At the binary-encounter-Bethe (BEB) theory on Hartree-Fock orbitals with an ωB97M-V threshold level, gaseous Zn(OSiMe3)2 (name: bis(trimethylsiloxo)zinc) (remark: not checked against measurements) shows a maximum total ionisation cross section by electron impact of 27.9 Å² and an E(σ<sub>max</sub>) for electron-impact ionization of 78 eV.
According to binary-encounter-Bethe (BEB) theory on Hartree-Fock orbitals with an ωB97M-V threshold, gaseous Ru(dmae) (name: (2-dimethylaminoethoxo)ruthenium) (remark: not checked against measurements; Hartree-Fock's electronic state may differ from DFT's; a ground state's spin is unsure) has a maximum total ionisation cross section by electron impact of 21.5 Å² and an E(σ<sub>max</sub>) for electron-impact ionization of 77 eV.
At the binary-encounter-Bethe (BEB) theory on Hartree-Fock orbitals with an ωB97M-V threshold level, gaseous AuMe(NH3) (name: ammine(methyl)gold) (remark: not checked against measurements; Hartree-Fock's electronic state may differ from DFT's) shows a maximum total ionisation cross section by electron impact of 12.8 Å² and an E(σ<sub>max</sub>) for electron-impact ionization of 75 eV.
According to binary-encounter-Bethe (BEB) theory on Hartree-Fock orbitals with an ωB97M-V threshold, gaseous HfH(NMe2)3 (name: tris(dimethylamido)hydridohafnium) (remark: not checked against measurements; Hartree-Fock's electronic state may differ from DFT's) has a maximum total ionisation cross section by electron impact of 27.6 Å² and an E(σ<sub>max</sub>) for electron-impact ionization of 75 eV.
According to binary-encounter-Bethe (BEB) theory on Hartree-Fock orbitals with an ωB97M-V threshold, gaseous La(SiH3)Cl2 (name: dichloro(silyl)lanthanum) (remark: not checked against measurements; Hartree-Fock's electronic state may differ from DFT's) has a maximum total ionisation cross section by electron impact of 16.3 Å² and an E(σ<sub>max</sub>) for electron-impact ionization of 63 eV.
At the binary-encounter-Bethe (BEB) theory on Hartree-Fock orbitals with an ωB97M-V threshold level, gaseous CHFCl2 (name: dichlorofluoromethane) shows a maximum total ionisation cross section by electron impact of 8.64 Å².
At the binary-encounter-Bethe (BEB) theory on Hartree-Fock orbitals with an ωB97M-V threshold level, gaseous CBr2I (name: dibromoiodomethyl radical) (remark: not checked against measurements) shows a maximum total ionisation cross section by electron impact of 14.4 Å² and an E(σ<sub>max</sub>) for electron-impact ionization of 62 eV.
At the binary-encounter-Bethe (BEB) theory on Hartree-Fock orbitals with an ωB97M-V threshold level, gaseous SeI3 (name: selenium triiodide) (remark: not checked against measurements) shows a maximum total ionisation cross section by electron impact of 19.5 Å² and an E(σ<sub>max</sub>) for electron-impact ionization of 54 eV.
At the binary-encounter-Bethe (BEB) theory on Hartree-Fock orbitals with an ωB97M-V threshold level, gaseous ZrF4(PMe3) (name: tetrafluoro(trimethylphosphine)zirconium) (remark: not checked against measurements; Hartree-Fock's electronic state may differ from DFT's) shows a maximum total ionisation cross section by electron impact of 17.7 Å² and an E(σ<sub>max</sub>) for electron-impact ionization of 93 eV.
According to binary-encounter-Bethe (BEB) theory on Hartree-Fock orbitals with an ωB97M-V threshold, gaseous CrO3 (name: chromium trioxide) (remark: not checked against measurements; its ionization threshold is unsure; Hartree-Fock's electronic state may differ from DFT's) has a maximum total ionisation cross section by electron impact of 6.56 Å² and an E(σ<sub>max</sub>) for electron-impact ionization of 106 eV.
According to binary-encounter-Bethe (BEB) theory on Hartree-Fock orbitals with an ωB97M-V threshold, gaseous W(CO)5(NH3) (name: amminepentacarbonyltungsten) (remark: not checked against measurements; its ionization threshold is unsure; Hartree-Fock's electronic state may differ from DFT's) has a maximum total ionisation cross section by electron impact of 21.9 Å² and an E(σ<sub>max</sub>) for electron-impact ionization of 85 eV.
At the binary-encounter-Bethe (BEB) theory on Hartree-Fock orbitals with an ωB97M-V threshold level, gaseous InMe(NH3) (name: ammine(methyl)indium) (remark: not checked against measurements) shows a maximum total ionisation cross section by electron impact of 11.2 Å² and an E(σ<sub>max</sub>) for electron-impact ionization of 68 eV.
According to binary-encounter-Bethe (BEB) theory on Hartree-Fock orbitals with an ωB97M-V threshold, gaseous In(O)Me (name: methyloxoindium) (remark: not checked against measurements) has a maximum total ionisation cross section by electron impact of 9.27 Å² and an E(σ<sub>max</sub>) for electron-impact ionization of 80 eV.
According to binary-encounter-Bethe (BEB) theory on Hartree-Fock orbitals with an ωB97M-V threshold, gaseous SnMe(OMe)2 (name: dimethoxo(methyl)tin) (remark: not checked against measurements) has a maximum total ionisation cross section by electron impact of 15.1 Å² and an E(σ<sub>max</sub>) for electron-impact ionization of 78 eV.
At the binary-encounter-Bethe (BEB) theory on Hartree-Fock orbitals with an ωB97M-V threshold level, gaseous TeOF4 (name: tetrafluorooxotellurium) (remark: not checked against measurements) shows a maximum total ionisation cross section by electron impact of 8.03 Å² and an E(σ<sub>max</sub>) for electron-impact ionization of 115 eV.
At the binary-encounter-Bethe (BEB) theory on Hartree-Fock orbitals with an ωB97M-V threshold level, gaseous BN (name: boron mononitride) (remark: not checked against measurements) shows a maximum total ionisation cross section by electron impact of 3.46 Å² and an E(σ<sub>max</sub>) for electron-impact ionization of 76 eV.
At the binary-encounter-Bethe (BEB) theory on Hartree-Fock orbitals with an ωB97M-V threshold level, gaseous TaCl5(py) (name: pentachloro(pyridine)tantalum) (remark: not checked against measurements; Hartree-Fock's electronic state may differ from DFT's) shows a maximum total ionisation cross section by electron impact of 29.7 Å² and an E(σ<sub>max</sub>) for electron-impact ionization of 74 eV.
According to binary-encounter-Bethe (BEB) theory on Hartree-Fock orbitals with an ωB97M-V threshold, gaseous Zn(SiH3) (name: (silyl)zinc) (remark: not checked against measurements) has a maximum total ionisation cross section by electron impact of 8.24 Å² and an E(σ<sub>max</sub>) for electron-impact ionization of 57 eV.
At the binary-encounter-Bethe (BEB) theory on Hartree-Fock orbitals with an ωB97M-V threshold level, gaseous FeCpCl (name: chloro(cyclopentadienyl)iron) (remark: not checked against measurements; Hartree-Fock's electronic state may differ from DFT's) shows a maximum total ionisation cross section by electron impact of 16.3 Å² and an E(σ<sub>max</sub>) for electron-impact ionization of 76 eV.
At the binary-encounter-Bethe (BEB) theory on Hartree-Fock orbitals with an ωB97M-V threshold level, gaseous ReCl (name: rhenium monochloride) (remark: not checked against measurements; its ionization threshold is unsure; Hartree-Fock's electronic state may differ from DFT's; a ground state's spin is unsure) shows a maximum total ionisation cross section by electron impact of 8.42 Å² and an E(σ<sub>max</sub>) for electron-impact ionization of 66 eV.
According to binary-encounter-Bethe (BEB) theory on Hartree-Fock orbitals with an ωB97M-V threshold, gaseous Mo(NtBu)2Cl2 (name: bis(tert-butylimido)dichloromolybdenum) (remark: not checked against measurements; Hartree-Fock's electronic state may differ from DFT's) has a maximum total ionisation cross section by electron impact of 33.7 Å² and an E(σ<sub>max</sub>) for electron-impact ionization of 77 eV.
At the binary-encounter-Bethe (BEB) theory on Hartree-Fock orbitals with an ωB97M-V threshold level, gaseous SiBrI3 (name: bromotriiodosilane) (remark: not checked against measurements) shows a maximum total ionisation cross section by electron impact of 21.5 Å² and an E(σ<sub>max</sub>) for electron-impact ionization of 56 eV.
At the binary-encounter-Bethe (BEB) theory on Hartree-Fock orbitals with an ωB97M-V threshold level, gaseous WS (name: tungsten monosulfide) (remark: not checked against measurements; its ionization threshold is unsure; Hartree-Fock's electronic state may differ from DFT's; a ground state's spin is unsure) shows a maximum total ionisation cross section by electron impact of 9.01 Å² and an E(σ<sub>max</sub>) for electron-impact ionization of 58 eV.
At the binary-encounter-Bethe (BEB) theory on Hartree-Fock orbitals with an ωB97M-V threshold level, gaseous PhCF3 (name: trifluoromethylbenzene) shows a maximum total ionisation cross section by electron impact of 15.4 Å².